When Ta6PdSn in P3 is calculated with GGA-PBEsol (remark: doubtful: the average over energy may be far from the value at the Fermi level itself, and can even change the other way), the DOS near EF (about ±0.4 eV) is 1.020 states/eV per atom.
When ordered CoPdGe0.5Si0.5 in P4mm, tetragonal is calculated with r²SCAN (remark: doubtful), the lowest optical-branch frequency at the BZ center (negative for an imaginary mode) is -449.2 cm-1.
We ran r²SCAN on La2NiTiO6 in R-3 (remark: not the ground state) and found that its calculated band gap is 2.3 eV.
When BaAgGa2 in Cmcm is calculated with PET-OMAD-S (machine-learned potential) (remark: without LO-TO splitting), the highest-frequency Γ mode without LO–TO splitting is 176 cm-1.
When SrGeBr6 in Fm-3m, cubic is calculated with r²SCAN-L, the calculated band gap is 0.5 eV.
When NaLiGeTeO6 in R3, rhombohedral (biaxially strained by +1% in the (0001) plane) is calculated with PET-MAD-S 1.6 (machine-learned potential), the V/N is 12 A^3/atom.
When Mn3Zn in R-3m is calculated with GGA-PBEsol, the theoretical density is 8.638 g/cm^3, the average distance from each atom to its closest neighbor is 2.425 angstrom, the a-axis lattice constant is 2.492 angstrom, the cell length c is 24.68 angstrom and the average of the 12 shortest interatomic distances from the Mn site is 2.484 angstrom.
We ran DFT-LDA on C18H10Cl2O2S2 in P-1, triclinic (uniaxial ε_[100] = -3.6%, ε⊥ = 0) (remark: doubtful) and found that its effective mass of electrons is 6.97 m0.